- S/W(110) with 1.2 S atoms nm⁻² adsorbed on the originally clean surface, reaction S(g) → S(surface), 0.85 nm² cell: RPBE//r²SCAN+rVV10 (remark: r2SCAN+rVV10 missed its lab check) coverage-averaged reaction energy, 0 → this coverage -5.69 eV
- OH-terminated Si(111) face (OH:Si = 1:1 in the top layer) after 5.2 OH per nm² are replaced by F, reaction OH(surface) + 1/2 F2(g) → F(surface) + 1/2 O2(g) + 1/2 H2(g), 1.15 nm² cell: HSE06//r²SCAN+rVV10 (remark: r2SCAN+rVV10 missed its lab check on metals) coverage-averaged reaction energy, 0 → this coverage -0.62 eV